First-principles data

According to r²SCAN+rVV10, a slab model of the monoclinic Hf₀.₅Zr₀.₅O₂ (110) surface (P21/c, free-standing, 8 cation layers) (Hf/Zr in alternate layers, double-sided adsorption, 4 H₂O per side, cell area 38 Å²) (remark: not checked against measurements; some molecules are loosely bound and turn easily; sensitive to the arrangement of H) has an avg. cation Bader charge, cation layer no. 7 from higher-vacuum-level surface of 2.67 e and an avg. cation Bader charge, cation layer no. 8 from higher-vacuum-level surface of 2.68 e.
At the r²SCAN+rVV10 level, a polar o-phase (Pca21) HfO₂ (101) film with 12 layers of metal ions and vacuum on both sides (polar c axis, F⁻ adsorption on the positive face and F-for-O substitution on the negative face, 1 of each per 36 Å² surface cell) (remark: not checked against measurements) shows a mean Bader charge of the cations in cation layer 7 from the face the polarization points toward of 2.66 e, a mean Bader charge of the cations in cation layer 8 from the face the polarization points toward of 2.66 e, a mean Bader charge of the cations in cation layer 9 from the face the polarization points toward of 2.66 e, a mean Bader charge of the cations in cation layer 10 from the face the polarization points toward of 2.66 e, a mean Bader charge of the cations in cation layer 11 from the face the polarization points toward of 2.66 e and a mean Bader charge of the cations in cation layer 12 from the face the polarization points toward of 2.62 e.
At the r²SCAN+rVV10 level, a polar o-phase (Pca21) ZrO₂ (011) film with 8 layers of metal ions and vacuum on both sides (polar axis ∥ c, 1×2 cell (76 Å²), OH⁻ adsorption on the (+) face and H⁺ adsorption on the (−) face, 3 each per cell) (remark: not checked against measurements; it may have no barrier to the lower form; only metastable) shows a mean Bader charge of the cations in cation layer 7 from the face the polarization points toward of 2.67 e and a mean Bader charge of the cations in cation layer 8 from the face the polarization points toward of 2.62 e.
At the r²SCAN+rVV10 level, a free-standing (210) film of 16 cation layers cut from rock salt (Fm-3m) MgO (2×1 cell, with 2 HF taken up on each face per 39 Å² cell) (remark: not checked against measurements) shows an avg. cation Bader charge, cation layer no. 7 from surface, avg. of both faces of 1.67 e and an avg. cation Bader charge, cation layer no. 8 from surface, avg. of both faces of 1.67 e.
According to r²SCAN+rVV10, a substrate-free film of 10 cation layers cut parallel to (0001) from a wurtzite-type AlN crystal (P63mc) (cell: 2×2, cell area: 33 Å², adsorbates per cell: 3 × (F⁻ on positive face + H⁺ on negative face)) (remark: not checked against measurements) has a mean Bader charge of the cations in cation layer 7 from the face the polarization points toward of 2.41 e, a mean Bader charge of the cations in cation layer 8 from the face the polarization points toward of 2.41 e, a mean Bader charge of the cations in cation layer 9 from the face the polarization points toward of 2.41 e and a mean Bader charge of the cations in cation layer 10 from the face the polarization points toward of 2.41 e.